Computed values

The (11-20) face of Co$_{3}$Ag [P-6m2] (6.4 Å slab) was studied in WC, where its DOS near E$_{F}$ (about ±0.2 eV) equals 0.946 states/eV per atom, its degree of spin polarisation around E$_{F}$ equals -72.07 % and its maximum spin magnetic moment on a single atom equals 1.860 μ_B.

The (001) face of V$_{2}$Pd$_{5}$ [C2/c] (10.4 Å slab) was studied in PBEsol, where its DOS near E$_{F}$ (about ±0.2 eV) equals 1.046 states/eV per atom, its degree of spin polarisation around E$_{F}$ equals 13.86 % and its maximum spin magnetic moment on a single atom equals 1.253 μ_B.

Vanadium-site Mn in VNi$_{3}$Se$_{4}$ [P-43m] (1 out of 4) was studied in r2SCAN+rVV10 (remark: doubtful: the cells may be in different spin or electronic states, so their differences needn't come from the stated change), where its DOS near E$_{F}$ (about ±0.4 eV) equals 0.685 states/eV per atom.

Within mBEEF, WSi$_{4}$C$_{5}$ [R3m] is found to have a DOS near E$_{F}$ (about ±0.4 eV) of 0.238 states/eV per atom.

Within r2SCAN+rVV10, the (110) face of V$_{3}$Ru$_{2}$ [P4/mmm] (8.4 Å slab) is found to have a surface energy γ of 3.09 J m-2.

Sc$_{5}$SiTe$_{4}$ [I4/m] was studied in PBEsol, where its DOS near E$_{F}$ (about ±0.2 eV) equals 0.594 states/eV per atom, its Hill-averaged shear modulus G$_{H}$ equals 37.79 GPa, its polycrystalline Young's modulus (Hill) equals 95.99 GPa, its elastic stiffness constant C$_{11}$ equals 136.1 GPa, its elastic stiffness constant C$_{12}$ equals 41.44 GPa and its elastic stiffness constant C$_{13}$ equals 23.47 GPa.

Within GW (G0W0@r2SCAN), beta-CuCNS [R3m] is found to have a computed widest DOS gap near the Fermi level E$_{F}$ of 3.130 eV and a computed energy gap between occupied and unoccupied states of 3.130 eV. Experimentally, it has an optical gap of 3.6 eV (β, p-type, absorption edge at 345 nm, diffuse reflectance).

Within r2SCAN, CaSn2Bi2 [Cmcm] (remark: doubtful) is found to have a DOS near E$_{F}$ (about ±0.2 eV) of 0.335 states/eV per atom.

Te-site As (4-fold site) in Cr$_{4}$VTe$_{8}$ [P-3m1] (1 out of 16) was studied in PBEsol, where its DOS near E$_{F}$ (about ±0.4 eV) equals 0.569 states/eV per atom, its degree of spin polarisation around E$_{F}$ equals 55.39 %, its total spin moment per cell equals 24.12 μ_B and its maximum spin magnetic moment on a single atom equals 2.926 μ_B.

In-site Cd in Hf$_{4}$ZnInC$_{2}$ [P-6m2] (1 out of 4) was studied in r2SCAN, where its DOS near E$_{F}$ (about ±0.4 eV) equals 0.465 states/eV per atom.

A 2D sheet of ZnTeMoO$_{6}$ [P2$_{1}$2$_{1}$2] (1 monolayer) was studied in r2SCAN+rVV10, where its valence band maximum below the vacuum level equals 8.14 eV.

The (10-10) face of LaAg$_{3}$Zn$_{2}$ [P6$_{3}$/mmc] (11.8 Å slab) was studied in r2SCAN+SOC (remark: doubtful: it includes the strain energy of another functional's geometry), where its surface energy γ equals 1.07 J m-2.

The (010) face of PdZn$_{5}$ [Cmmm] (5.8 Å slab) was studied in r2SCAN (remark: doubtful), where its DOS near E$_{F}$ (about ±0.2 eV) equals 0.376 states/eV per atom.

Within PBEsol, MgZnIn$_{2}$As$_{2}$Se$_{2}$ [Pm] is found to have a volume per atom of 26.4 Å3/atom.

Ta3Mo [P21/m] was studied in r2SCAN+D3(BJ)+SOC, where its DOS near E$_{F}$ (about ±0.2 eV) equals 0.881 states/eV per atom.

Within MS-B86bl, Mo$_{5}$Cr$_{3}$N$_{8}$ [P3m1] is found to have a DOS near E$_{F}$ (about ±0.4 eV) of 0.522 states/eV per atom.

Co$_{20}$Al$_{3}$B$_{6}$ [Fm-3m] was studied in r2SCAN+rVV10, where its formation enthalpy equals -0.22 eV per atom.

The (10-10) face of Pd$_{5}$Sn [R32] (4.2 Å slab) was studied in PBEsol, where its computed E$_{g}$ equals 0.00 eV.

Within BEEF-vdW, Ge substituting for In in zinc-blende InSb [F-43m] (1 in 16) (remark: doubtful) is found to have a substitution energy E$_{sub}$ of 0.65 eV.

Within PBEsol, the (11-20) face of KRhF$_{6}$ [R-3] (7.5 Å slab) is found to have a work function φ of 7.79 eV.

Within rev-vdW-DF2, vanadium aluminium carbide MAX phase [P6$_{3}$/mmc] is found to have a DOS near E$_{F}$ (about ±0.4 eV) of 0.556 states/eV per atom.

LiSc$_{2}$Ni [P4/mmm] was studied in r2SCAN, where its volume per atom equals 18.8 Å3/atom.

A (100) slab of Na$_{4}$InBr$_{5}$ (approximately 14 Å thick, {310} in cubic notation) was studied in HSE06, where its computed E$_{g}$ equals 2.77 eV.

Within r2SCAN+SOC, the (100) face of Sc$_{2}$Cu$_{2}$Sn [Cmmm] (8.3 Å slab) is found to have a work function φ of 4.20 eV.